At the HSE06 level, BaMg2(PO4)2 (R-3) shows a theoretical smallest valence-to-conduction band separation at the same k-point of 7.48 eV.
At the r2SCAN level, Cu2HgSiTeS3 (Cm) shows an electronic part of the relative permittivity at the r²SCAN level of 9.55.
At the r2SCAN level, Ag2HgSiSeS3 (P1) (no spin) shows a theoretical density of 5.58 g/cm^3 and an E_coh per atom of 3.18 eV per atom.
According to r2SCAN, Ti5NbO12 (C2/m) (remark: the magnetic order is undecided) has a magnetic moment of 0.05 μB per atom.
At the HSE06 level, CsVN2 (Fd-3m) shows a theoretical smallest valence-to-conduction band separation at the same k-point of 1.28 eV and a theoretical band-gap energy (incl. SOC) of 1.25 eV.
According to r2SCAN, LiSbS (P4/nmm) has a theoretical density of 3.85 g/cm^3, an energy above the convex hull of competing phases of 36 meV per atom, an E_coh per atom of 3.18 eV per atom and a density of states at the Fermi energy of 0.09 per eV per atom.
According to r2SCAN, Sr2GaIrO6 (C2/m) (remark: the magnetic order is undecided) has a maximum magnetic moment on an individual atom of 0.76 μ_B, a magnetization of 0.00 T, an absolute spin polarisation at the Fermi level of 0.00 % and a ferromagnetic stabilization energy relative to the lowest competing magnetic order of -1 meV per magnetic atom.
At the r2SCAN level, the (201) SrPd2Sb2 surface (P4/nmm) shows a surface energy σ of 0.77 J/m2.
At the r2SCAN level, Hf6NiAl2 (Ama2) shows a formation energy of -0.37 eV per atom.
According to derived from DFT (r2SCAN), Tl3HoS3 (P2_1/m) (remark: 4f levels left out) has an Eg (r2SCAN starting point of G0W0) of 1.23 eV.
At the r2SCAN+U level, Er2Cu(SO4)2(TeO3)2 (P-1) (remark: 4f moments left out) shows a maximum magnetic moment on an individual atom of 0.72 μ_B, a magnetization of 0.00 T and a ferromagnetic stabilization energy relative to the lowest competing magnetic order of -2 meV per magnetic atom.
At the r2SCAN+D4 level, P4O7Se (P-1) shows a magnetic moment of 0.00 μB per atom.